Calculated properties

gaseous VF5, name: vanadium pentafluoride by binary-encounter-Bethe (BEB) theory on G0W0 levels//ωB97X-D3(BJ) (remark: not checked against measurements) → electron-impact ionization rate constant (Maxwellian EEDF, T_e = 2 eV) 1.7e-17 m³/s, electron-impact ionization rate constant (Maxwellian EEDF, T_e = 3 eV) 3.3e-16 m³/s, electron-impact ionization rate constant (Maxwellian EEDF, T_e = 5 eV) 4.2e-15 m³/s, electron-impact ionization rate constant (Maxwellian EEDF, T_e = 10 eV) 3.5e-14 m³/s
initially bare Si-Co-Si-trilayer-terminated CoSi2(111) after adsorption of 12.8 Br per nm², reaction 1/2 Br2(g) → Br(surface), 1.10 nm² cell by r²SCAN+rVV10 (remark: not checked against measurements; a rebuilt layer, which a real surface needn't reach) → average reaction energy from zero to this coverage -1.49 eV, coverage-averaged reaction energy, 8.2 nm⁻² → this coverage -0.63 eV
α-Al2O3, W interstitial, net spin 0 μB at charge 0 and 1 μB at charge -1 by HISS (remark: a lower electronic state was found; one charge is never the lowest (negative U); one vibration describes it poorly; such values missed their lab check) → electron–phonon coupling strength (Huang–Rhys factor) in charge state 0, from the geometry of charge state -1 67, 1D effective phonon energy ħΩ, charge 0, 0/-1 CCD 44 meV, 1D effective phonon energy ħΩ, charge -1, 0/-1 CCD 55 meV, spectral width of the emission at T = 0 K (h⁺ capture, initial q = -1) 0.51 eV
B3-type Al0.75Sc0.25N with cation-site occupancies of 8.33% Zn and 8.33% Hf, stress-free, one quasi-random Al28Sc12Hf4Zn4N48 cell by r2SCAN (remark: not checked against measurements) → energy difference from the wurtzite phase, E − E_wurtzite 102.0 meV per formula unit
zinc blende SiGe, W interstitial, an ordered alloy, charge +1, spin 1/2, about C3v symmetry, nucleus: Si with 4 Ge at 2.40 to 2.41 Å, 6.04 Å from the atom with the most spin, mean of 3 alike by r²SCAN on HSE06 geometries (remark: sensitive to the k-mesh) → Voronoi spin population of the atom 0.009 electrons
gas-phase oxygen transfer Ir(EtCp)(CO) + N2O → IrO(EtCp)(CO) + N2 by PBE0-D3(BJ)//ωB97X-D3(BJ) (remark: the same calculation in ωB97M-V missed its lab check on activation energies; strong spin-orbit coupling is left out; a far lower saddle may exist) → ΔH‡(298 K) relative to separated reactants on the triplet surface 48.0 kJ/mol
hexagonal Pd2Si in No. 189, Cu hopping between interstitial positions by r2SCAN → QTAIM charge of Cu in the ground-state configuration 0.04 e, magnetic moment of Cu in the lowest-energy state 0 Bohr magnetons, relaxation volume Ω_rel of the lowest-energy state 13.4 Å^3, shortest Cu–Si interatomic distance in the most stable configuration 2.39 Å, shortest Cu–Pd interatomic distance in the most stable configuration 2.48 Å
dissociation of adsorbed AlClI2 into AlI2* and Cl* on the Al/Co-terminated (110) surface of CoAl at a Cl precoverage of 6.6 nm⁻², 0.91 nm² cell by r²SCAN+rVV10//rev-vdW-DF2 (remark: the same calculation in rev-vdW-DF2 missed its lab check on clean surfaces' barriers; the energy of spin polarization is rev-vdW-DF2's; the layer rearranges into a higher form than its reference, and a lower one may exist; the program warned about an electronic state; no saddle was found on the path; the slab's lower magnetic state isn't used) → E_a along the proposed path (from the adsorbed reactant) 0.62 eV